DFT results

When the gas-phase abstraction SiH2Cl2 + CH3 → SiHCl2 + CH4 is calculated with transition-state theory with Eckart tunneling on PBE0-D3(BJ)//ωB97X-D3(BJ), the log10 of the rate constant in cm³ molecule⁻¹ s⁻¹ (100 °C, high-pressure limit) is -13.7, the log10 of the rate constant in cm³ molecule⁻¹ s⁻¹ (200 °C, high-pressure limit) is -13.4, the log10 of the rate constant in cm³ molecule⁻¹ s⁻¹ (300 °C, high-pressure limit) is -13.2 and the log10 of the rate constant in cm³ molecule⁻¹ s⁻¹ (400 °C, high-pressure limit) is -13.1.